Formula & Symmetry & Theory & Result \\
\hline
BeNiGe$_2$O$_6$ & C2/c & r2SCAN+U & hole mass (along c) 3.7 m_e; hole mass (normal to the bc plane) 31 m_e \\
Ta2CuZn & P4mm & r2SCAN & states at the Fermi level per eV per atom of its element (Ta 5d) 0.90; states at the Fermi level per eV per atom of its element (Cu 3d) 0.11; states at the Fermi level per eV per atom of its element (Zn 3d) 0.014 \\
Y6RuTe2 & P-62m & r2SCAN+rVV10 & bulk modulus 64 GPa \\
RbIrCdH$_6$ & P312 & HSE06 & calculated least direct gap 4.28 eV; calculated band gap with spin-orbit coupling 3.67 eV; calculated least direct gap with spin-orbit coupling 3.89 eV \\
Sr$_2$InRuO$_6$ & Fm$\bar{3}$m & r2SCAN & field gradient Vzz (Sr) 0.066 ×10²¹ V/m²; field gradient's asymmetry (Sr) 0.00; quadrupole coupling size (Sr) 0.484 MHz; highest NQR line (Sr) 0.081 MHz; field gradient Vzz (In) -0.017 ×10²¹ V/m²; field gradient's asymmetry (In) 0.00 \\
La$_2$MoN$_4$ & P2$_1$/c & r2SCAN & bulk modulus 122 GPa \\
MgBe$_2$H$_6$ & Ibam & r2SCAN + spin-orbit coupling & valence spin splitting 0.00 meV; valence spin splitting coefficient α 0.00 eV Å; conduction spin splitting 0.00 meV; conduction spin splitting coefficient α 0.00 eV Å \\
C$_{11}$H$_{18}$INO$_6$ & P2$_1$ & r2SCAN+rVV10 & field gradient Vzz (N) -7.62 ×10²¹ V/m²; field gradient's asymmetry (N) 0.32; quadrupole coupling size (N) 3.77 MHz; highest NQR line (N) 3.13 MHz; field gradient Vzz (I) 105 ×10²¹ V/m²; field gradient's asymmetry (I) 0.06 \\
W$_4$FeIr$_5$ & P4/mmm & r2SCAN & mean Bader charge (W) 0.93 e; mean Bader charge (Fe) 0.73 e; mean Bader charge (Ir) -0.89 e \\
hexagonal nickel(II) sulfide & - & r2SCAN & electrons per atom (filled shells, Ni 3d) 8.5; band centre from the valence band top (filled shells, Ni 3d) -2.61 eV; electrons per atom (filled shells, S 3p) 4.8; band centre from the valence band top (filled shells, S 3p) -4.14 eV \\
Na$_2$TlPbCl$_6$ & R3 & r2SCAN+rVV10 & energy of formation -1.5 eV/atom \\
La$_2$IrGa$_3$ & Fmmm & r2SCAN & unscreened plasma energy of free electrons 2.70 eV; least unscreened plasma energy over polarisations 2.13 eV; lowest plasmon 12.95 eV; plasmonic quality −ε1/ε2 at 633 nm 0.26; sunlight absorbed by an opaque piece 43 %; daylight through a 10 nm film 39 % \\
LaY$_2$Mg$_3$Pt$_3$ & Amm2 & r2SCAN & unscreened plasma energy of free electrons 3.15 eV; least unscreened plasma energy over polarisations 2.43 eV; lowest plasmon 11.94 eV; plasmonic quality −ε1/ε2 at 633 nm 0.15; sunlight absorbed by an opaque piece 39 %; daylight through a 10 nm film 29 % \\
InPuCl4 & C2/c & r2SCAN+rVV10 & site moments (Pu) 4.69 μB \\
CaTi2Rh3 & P4/mmm & r2SCAN & mean interband ε2 from 800 to 2500 nm 36 \\
FeVTe$_4$ & C2/m & HSE06 & calculated band gap 0.0 eV \\